Calculated properties

1. PbSb2Te4 in R-3m, 2D sheet, 2 layers: DFT (LDA) EA 4.65 eV
2. YSc2AlN4 in P2, neutral yttrium vacancy (site 1 of 2), 32-atom cell, from the pure elements: DFT-PBEsol (remark: doubtful: it includes the strain energy of another functional's geometry) E_f 8.70 eV